Calculations on a Ga atom (neighbours O at 1.88, 1.93, 1.96 and 2.02 Å; H at 1.60 Å; nearest metal Ga at 2.80 Å; 1.6 Å from the defect) at an O vacancy holding one H (charge -1; as H on metal; the missing O was bonded to 1 In and 2 Ga; nearest metals In at 1.6 Å, Ga at 1.7 Å, Ga at 2.0 Å, Zn at 3.4 Å and In at 3.8 Å) in amorphous In-Ga-Zn-O (In:Ga:Zn = 1:2:1) with LAK on r²SCAN geometries (remark: such values missed their lab check; a learned potential made the glass; metals trap two of the electrons, and in HSE06 such forms are almost never as stable as charge +1; the sign means little, as η is near 1) yield a C_Q (e²qQ/h) of ⁷¹Ga of -25.6 MHz and a quadrupole asymmetry parameter η of 0.96.
Calculations on a Ga atom (bonded to 6 O; 3.67 Å from the defect) at interstitial H (charge -1; as H on metal; nearest metals Ga at 1.6 Å, Ga at 2.5 Å, Ga at 2.6 Å, Ga at 2.8 Å and Ga at 3.7 Å) in amorphous Ga2O3 with LAK on r²SCAN geometries (remark: such values missed their lab check; a learned potential made the glass; usually not the lowest form at this charge; includes a lasting rearrangement of the glass) yield a C_Q (e²qQ/h) of ⁷¹Ga of -22.3 MHz.
With HSE06 on r²SCAN geometries, we obtain for a Ga atom (bonded to 4 O; 3.79 Å from the defect) at interstitial H (charge -1; as a hydroxyl; nearest metals Zn at 2.5 Å, In at 2.7 Å, In at 2.7 Å, Zn at 3.1 Å and In at 3.3 Å) in low-density non-crystalline InGaZnO4 (mass density 5.24 g/cm³) (remark: such values missed their lab check; a learned potential made the glass; it may ionize in a larger cell; metals trap two of the electrons, and in HSE06 such forms are almost never as stable as charge +1; includes a lasting rearrangement of the glass) a C_Q (e²qQ/h) of ⁷¹Ga of 20.9 MHz.
Calculations on a Ga atom (bonded to 4 O; 3.54 Å from the defect) at interstitial H (charge -1; as H on metal; nearest metals Zn at 1.6 Å, In at 2.1 Å, Ga at 2.4 Å, Ga at 3.1 Å and Ga at 3.2 Å) in amorphous In-Ga-Zn-O (In:Ga:Zn = 1:3:2) with DFT-r2SCAN (remark: such values missed their lab check; a learned potential made the glass; usually not the lowest form at this charge; includes a lasting rearrangement of the glass) yield a C_Q (e²qQ/h) of ⁷¹Ga of -15.0 MHz and a quadrupole asymmetry parameter η of 0.58.
Calculations on a Ga atom (bonded to 5 O at 1.89 to 2.00 Å) in amorphous In-Ga-Zn-O (In:Ga:Zn = 2:1:1) (quenched sample no. 3, free of defects) with r²SCAN with semicore states (remark: such values missed their lab check; a learned potential made the glass; the sign means little, as η is near 1) yield a C_Q (e²qQ/h) of ⁷¹Ga of -13.6 MHz.
With LAK on r²SCAN geometries, we obtain for a Ga atom (bonded to 4 O; 3.40 Å from the defect) at an O vacancy (charge 0; the missing O was bonded to 1 In and 2 Ga; nearest metals In at 1.1 Å, Ga at 1.5 Å, Ga at 3.2 Å, Ga at 3.3 Å and Ga at 3.4 Å) in amorphous In-Ga-Zn-O (In:Ga:Zn = 1:4:1) (remark: such values missed their lab check; a learned potential made the glass; includes a lasting rearrangement of the glass) a C_Q (e²qQ/h) of ⁷¹Ga of 16.6 MHz.
Calculations on a Ga atom (bonded to 4 O at 1.80 to 1.86 Å) in amorphous In-Ga oxide (In:Ga = 1:1) (defect-free, quenched sample 1) with DFT-r2SCAN (remark: such values missed their lab check; a learned potential made the glass) yield a C_Q (e²qQ/h) of ⁷¹Ga of -21.3 MHz and a quadrupole asymmetry parameter η of 0.53.
With LAK on r²SCAN geometries, we obtain for a Ga atom (bonded to 4 O; 3.76 Å from the defect) at an O vacancy (charge 0; the missing O was bonded to 2 In and 1 Ga; nearest metals Ga at 1.5 Å, In at 1.8 Å, In at 2.5 Å, Ga at 3.4 Å and Zn at 3.5 Å) in amorphous In-Ga-Zn-O (In:Ga:Zn = 3:1:2) (remark: such values missed their lab check; a learned potential made the glass) a C_Q (e²qQ/h) of ⁷¹Ga of -8.9 MHz.
With HSE06 on r²SCAN geometries, we obtain for a Ga atom (bonded to 4 O; 2.39 Å from the defect) at an O vacancy (charge +2; the missing O was bonded to 3 Ga; nearest metals Ga at 2.4 Å, Ga at 2.5 Å, Ga at 2.6 Å, Ga at 2.8 Å and Zn at 3.0 Å) in amorphous gallium zinc oxide with an atomic Ga:Zn ratio of 2:1 (remark: such values missed their lab check; a learned potential made the glass; includes a lasting rearrangement of the glass) a C_Q (e²qQ/h) of ⁷¹Ga of -19.3 MHz.
With DFT-r2SCAN, we obtain for a Ga atom (bonded to 4 O; 3.33 Å from the defect) at interstitial H (charge -1; as H on metal; nearest metals Zn at 1.6 Å, Zn at 1.6 Å, In at 2.7 Å, Zn at 3.1 Å and Zn at 3.2 Å) in amorphous In-Ga-Zn-O (In:Ga:Zn = 1:3:6) (remark: such values missed their lab check; a learned potential made the glass; usually not the lowest form at this charge; includes a lasting rearrangement of the glass) a C_Q (e²qQ/h) of ⁷¹Ga of -22.1 MHz and a quadrupole asymmetry parameter η of 0.88.
With r²SCAN with semicore states, we obtain for a Ga atom (bonded to 4 O at 1.82 to 1.89 Å) in amorphous gallium zinc oxide with an atomic Ga:Zn ratio of 5:1 (quenched sample no. 2, free of defects) (remark: such values missed their lab check; a learned potential made the glass; the sign means little, as η is near 1) a C_Q (e²qQ/h) of ⁷¹Ga of -10.0 MHz.